Simulation summary

| Crystal | Space group | Method | Hydrostatic piezoelectric strain constant [pC/N] | Maximum shear piezoelectric coefficient [pC/N] | Highest piezoelectric coupling k² for thickness-shear vibration [%] |
|---|---|---|---|---|---|
| YAgTe₂ (yttrium silver telluride) | P4̄2₁m | r²SCAN+rVV10 | 0.0 | 14.3 | 2.1 |